Simulation summary

trigonal Mg₂Zr₄CN (No. 164), neutral interstitial magnesium (Mgᵢ), supercell size: 32 atoms by LDA → density of states within about 0.4 eV of the Fermi level 0.625 states/eV per atom
orthorhombic YCd₇Se₈ (No. 42), pair in the close arrangement by HSE → density of states within about 0.4 eV of the Fermi level 0.134 states/eV per atom
tetragonal triuranium silicide by r²SCAN → density of states within about 0.4 eV of the Fermi level 1.898 states/eV per atom
hexagonal Ti₅Pt₃ (No. 193), neutral platinum-on-titanium antisite defect (Pt_Ti) (15-fold site), supercell size: 32 atoms by r2SCAN+SOC → density of states within about 0.4 eV of the Fermi level 0.936 states/eV per atom
PtV₂S₆, tungsten substituting for vanadium (W_V) in a sheet, substituted fraction x = 1/6 by GGA-PBEsol → density of states within about 0.4 eV of the Fermi level 0.274 states/eV per atom
Ti4GeSi (P4/mcc) by N12 → density of states within about 0.4 eV of the Fermi level 0.729 states/eV per atom
trigonal SrPt₂CuSi₂ (No. 164), germanium substituting for silicon (Ge_Si), substituted fraction x = 1/8 by HISS → density of states within about 0.4 eV of the Fermi level 0.245 states/eV per atom
tetragonal VFeNiZn₃ (No. 139) by LDA (remark: doubtful) → density of states within about 0.4 eV of the Fermi level 0.913 states/eV per atom, spin polarisation near the Fermi level -39.26 %, largest spin moment on one atom 2.212 μB